NaLiMnS2 (space group P3m1) by DFT (PBE) => calculated least direct gap 1.50 eV